- Mg at the Σ19 (331)[1-10] symmetric tilt grain boundary in fcc Cu, one solute atom per 1.11 nm²: DFT-r2SCAN (remark: this method missed its lab check) segregation energy from a substitutional site in bulk Cu (negative if bound) (most stable site) -0.35 eV